1. Ge1 Ni3 Re2 (P-3m1): r2SCAN meta-GGA magnetization M 0.0 μB per atom
2. K4 Mg1 Sb2 (R-3m): DFT (PBE) magnetization M 0.0 μB per atom
3. YGaO3 (P63/mmc): r2SCAN meta-GGA magnetization M 0.0 μB per atom
4. Ge1 K1 P1 (P-43m): r2SCAN meta-GGA magnetization M 0.0 μB per atom